Simulation summary

a-Ta2O5 with an OH site density of 4.7 sites/nm², tetrakis(dimethylamido)molybdenum adsorbed, 1.27 nm² cell by rev-vdW-DF2//r2SCAN+rVV10 (remark: not checked against measurements; one patch of a glass that a learned potential made; the slab has a lower form) → molecular adsorption energy (negative if bound) -1.38 eV
fluorinated (111) surface of cubic bixbyite In2O3, 3.4 F atoms/nm², ligand transfer F* + Si(CH3)3(NMe2) → NMe2* + SiF(CH3)3, which hands NMe2 to a top In atom (originally bonded to 3 O and 3 F), 1.78 nm² cell by r2SCAN+rVV10 → zero-point correction to the activation barrier (from the adsorbed state) -0.01 eV, zero-point correction to the transition-state energy (relative to the separated reactants) -0.02 eV, zero-point correction to the adsorption energy before reaction 0 eV
one Co atom on free-standing pristine monolayer 1H-MoTe2, where it lands, in a periodic sheet of 63 atoms by r2SCAN+rVV10 → highest filled level relative to the vacuum (on the atom's side) -4.46 eV, lowest empty level relative to the vacuum (on the atom's side) -3.80 eV
a-HfO2 with an OH site density of 6.7 sites/nm², reaction Hf(NMe2)4 → HfC8H24N4(H)* (in which the surface's O-H bond parts, with what it took from the surface in brackets; Hf(NMe2)4 = tetrakis(dimethylamido)hafnium) at a full inhibitor layer of pyrrole (bound by pyrrole + OH* → C4H4N* + H2O; 3.3 per nm²), 1.19 nm² cell, gas at 10 Pa by transition-state theory on r2SCAN+rVV10 (remark: not checked against measurements; from a constrained structure, not a true saddle; one patch of a glass that a learned potential made; the top may be a constrained point on the way into the layer; with estimated vibrations) → Arrhenius activation energy of the reaction from the adsorbed state (250 °C) 0.42 eV, log10 of the prefactor of the reaction from the adsorbed state in s⁻¹ (250 °C) 7.7, log10 of the rate constant of the reaction from the adsorbed state in s⁻¹ (250 °C) 3.6, log10 of the reverse rate constant in s⁻¹ (250 °C) 2.4, log10 of the forward rate per site in s⁻¹, ignoring the reverse reaction (250 °C) -3.1
N DB with two Si back bonds and one Ga back bond near the Si3N4/GaN interfaces on the polar faces, 1.5 Å into the amorphous Si3N4 from interface 1, the Ga face, (0001), of GaN against Si3N4, total charge 0, reaction: N-H + H′2 → N-H′ + HH′ by HSE06 + transition-state theory with a kT/h prefactor (remark: one path at one site in one model; not checked against measurements) → log10 of the zero-point-corrected forward rate per second (at 125 °C) -4.3, log10 of the zero-point-corrected forward rate per second (at 400 °C) 2.9, log10 of the zero-point-corrected reverse rate per second (at 125 °C) -4.3, log10 of the zero-point-corrected reverse rate per second (at 400 °C) 2.9
gas-phase reaction Ni(tmeda)Cl2 → Ni(CH3N(CH2)CH2CH2N(CH3)CH3)Cl + HCl, tmeda: tetramethylethylenediamine by RPBE//PBE0-D3(BJ) (remark: the same calculation in ωB97M-V missed its lab check on main-group barriers; the saddle lies below the separated products; a bond opens before this saddle, over an unknown barrier) → activation enthalpy at 298 K (one step) 153.0 kJ/mol
CH2 on CH/Ir(111) at a precoverage of 7.8 CH/nm², 1.03 nm² cell by RPBE//rev-vdW-DF2 (remark: the same calculation in rev-vdW-DF2 missed its lab check on clean surfaces) → formation energy (against CH4(g) and H2(g)) 1.49 eV
reactant complex in the gas-phase reaction of MoOF4 with HOSiH2OSiH2OH to give Mo(OSiH2OSiH2OH)(OH)F4, singlet; path: proton relay through the neighboring OH; second reactant: a molecular model of a pair of neighbouring silanols; surface modeled: silica by PW6B95-D3(BJ)//ωB97X-D3(BJ) (remark: not checked against measurements) → enthalpy at 298 K relative to the separated reactants -77.1 kJ/mol